DFT results

AgTiWO6 [C2/c] by r2SCAN (remark: has imaginary modes) -> most imaginary phonon frequency -80 cm^-1, ω_max 801 cm^-1
Al3BN4 [Cm] by r2SCAN (remark: has imaginary modes) -> most imaginary phonon frequency -200 cm^-1, ω_max 1021 cm^-1, maximum ωLO(Γ) 1021 cm^-1
tetragonal SrTiO3 by r2SCAN (remark: has imaginary modes) -> most imaginary phonon frequency -86 cm^-1, ω_max 836 cm^-1
Ho3PON4 [I4/mcm] by r2SCAN (remark: has imaginary modes) -> most imaginary phonon frequency -123 cm^-1, ω_max 1057 cm^-1, maximum ωLO(Γ) 1057 cm^-1
CuMgPu2O8 [Cmmm] by r2SCAN (remark: has imaginary modes) -> most imaginary phonon frequency -28 cm^-1
Pb2ZrTiO6 [R3m] by r2SCAN (remark: has imaginary modes) -> most imaginary phonon frequency -19 cm^-1, ω_max 802 cm^-1
Cs2TlFeO4 [I-4] by r2SCAN+U (remark: has imaginary modes) -> most imaginary phonon frequency -24 cm^-1, ω_max 654 cm^-1
Ca6Ge2NF [Fm-3m] by r2SCAN (remark: has imaginary modes) -> most imaginary phonon frequency -60 cm^-1, ω_max 499 cm^-1, maximum ωLO(Γ) 491 cm^-1
Sr2LaRhO6 [P2_1/c] by r2SCAN (remark: has imaginary modes) -> most imaginary phonon frequency -117 cm^-1
Ba2UO2(PO4)2 [C2/m] by r2SCAN (remark: has imaginary modes) -> most imaginary phonon frequency -17 cm^-1, ω_max 1164 cm^-1, maximum ωLO(Γ) 1164 cm^-1
Ag3AsSe3 [R3c] by r2SCAN (remark: has imaginary modes) -> most imaginary phonon frequency -15 cm^-1, ω_max 248 cm^-1
anglesite (PbSO4) [Pnma] by r2SCAN (remark: has imaginary modes) -> most imaginary phonon frequency -21 cm^-1, ω_max 1223 cm^-1, maximum ωLO(Γ) 1223 cm^-1
BaCa2ZnF8 [P-1] by r2SCAN (remark: has imaginary modes) -> most imaginary phonon frequency -94 cm^-1, ω_max 535 cm^-1, maximum ωLO(Γ) 535 cm^-1
Hf6PtAl2 [P-62m] by r2SCAN (remark: has imaginary modes) -> most imaginary phonon frequency -39 cm^-1, ω_max 318 cm^-1
Mg2CrSbO6 [P2_1/m] by r2SCAN+U (remark: has imaginary modes) -> most imaginary phonon frequency -105 cm^-1, ω_max 784 cm^-1, maximum ωLO(Γ) 782 cm^-1
Ba3SrO4 [Pm-3m] by r2SCAN (remark: has imaginary modes) -> most imaginary phonon frequency -78 cm^-1, ω_max 423 cm^-1, maximum ωLO(Γ) 423 cm^-1